Calculations on the gas-phase EI fragmentation pathway SiH2FBr + e⁻ → SiH2Br + F⁺ + 2e⁻ with B2GP-PLYP-D3(BJ)//ωB97X-D3(BJ) (remark: not checked against measurements) yield a thermodynamic energy threshold E_thr at 0 K of 23.83 eV.
With B2GP-PLYP-D3(BJ)//ωB97X-D3(BJ), we obtain for the gas-phase DI process e⁻ + H3PO3 → 2e⁻ + HOPHO⁺ + OH (parent molecule: phosphonic acid) (remark: not checked against measurements) a thermodynamic energy threshold E_thr at 0 K of 13.24 eV.
Calculations on e + FeI3 → I + FeI2+ + 2e (dissociative ionization, gas phase) with B2GP-PLYP-D3(BJ)//ωB97X-D3(BJ) (remark: not checked against measurements; includes a large, rough spin-orbit shift; a ground state's spin is unsure) yield a thermodynamic energy threshold E_thr at 0 K of 10.38 eV.
Calculations on the gas-phase DI process e⁻ + GeF(NH2) → 2e⁻ + GeF⁺ + NH2 with B2GP-PLYP-D3(BJ)//ωB97X-D3(BJ) (remark: not checked against measurements) yield a thermodynamic energy threshold E_thr at 0 K of 11.35 eV.
Calculations on the gas-phase ion-pair formation e⁻ + Mo(C6H6) → Mo⁻ + C6H6⁺ + e⁻ with CCSD(T)//ωB97X-D3(BJ) (remark: not checked against measurements; some of this molecule's thresholds have a large triples correction) yield a thermodynamic energy threshold E_thr at 0 K of 9.84 eV.
Calculations on the gas-phase ion-pair formation e⁻ + MoHF3 → MoF3⁺ + H⁻ + e⁻ with B2GP-PLYP-D3(BJ)//ωB97X-D3(BJ) (remark: not checked against measurements) yield a thermodynamic energy threshold E_thr at 0 K of 11.37 eV.
With B2GP-PLYP-D3(BJ)//ωB97X-D3(BJ), we obtain for the gas-phase dissociative electron attachment e⁻ + IrMeF3 → IrF3 + CH3⁻ (remark: not checked against measurements; a ground state's spin is unsure) a thermodynamic energy threshold E_thr at 0 K of 2.18 eV.
Calculations on the dissociative ionization channel e⁻ + Co(SiH3)(CO)3 → Co(SiH3)(CO)2⁺ + CO + 2e⁻ (gas phase, rearranged cation) with B2GP-PLYP-D3(BJ)//ωB97X-D3(BJ) (remark: not checked against measurements; the double hybrid and the other functionals disagree; spin-contaminated) yield a thermodynamic energy threshold E_thr at 0 K of 10.55 eV.
Calculations on the gas-phase dissociative electron attachment e⁻ + TiMeCl2 → TiMeCl⁻ + Cl with r2SCAN-D4//ωB97X-D3(BJ) (remark: not checked against measurements; a ground state's spin is unsure) yield a thermodynamic energy threshold E_thr at 0 K of 4.16 eV.
With B2GP-PLYP-D3(BJ)//ωB97X-D3(BJ), we obtain for the gas-phase dissociative electron attachment e⁻ + AsOBr2 → AsOBr + Br⁻ (remark: not checked against measurements) a thermodynamic energy threshold E_thr at 0 K of -2.58 eV.
With B2GP-PLYP-D3(BJ)//ωB97X-D3(BJ), we obtain for the gas-phase ion-pair dissociation e⁻ + WHCl → WH⁺ + Cl⁻ + e⁻ (remark: not checked against measurements) a thermodynamic energy threshold E_thr at 0 K of 8.83 eV.
Calculations on the gas-phase dissociative ionization e⁻ + NbF5(OH2) → NbF5 + H2O⁺ + 2 e⁻ with B2GP-PLYP-D3(BJ)//ωB97X-D3(BJ) (remark: not checked against measurements) yield a thermodynamic energy threshold E_thr at 0 K of 13.28 eV.
Calculations on the gas-phase ion-pair formation e⁻ + SiF3(OPh) → SiF3⁻ + OPh⁺ + e⁻ with ωB97M-V//ωB97X-D3(BJ) (remark: not checked against measurements) yield a thermodynamic energy threshold E_thr at 0 K of 10.62 eV.
With B2GP-PLYP-D3(BJ)//ωB97X-D3(BJ), we obtain for the gas-phase dissociative ionization e⁻ + Sc(SiMe3)Cl2 → Sc(SiMe3)Cl⁺ (rearranged) + Cl + 2 e⁻ (remark: not checked against measurements) a thermodynamic energy threshold E_thr at 0 K of 11.12 eV.
Calculations on the gas-phase dissociative ionization e⁻ + InMe2(OAc) → InMe2⁺ + OAc + 2 e⁻ with r2SCAN-D4//ωB97X-D3(BJ) (remark: not checked against measurements) yield a thermodynamic energy threshold E_thr at 0 K of 10.12 eV.
Calculations on the reaction WCl4(OH)(g) + e⁻ → WCl3(OH)(g) + Cl⁻(g) with PBE0-D3(BJ)//ωB97X-D3(BJ) (remark: not checked against measurements) yield a thermodynamic energy threshold E_thr at 0 K of -0.31 eV.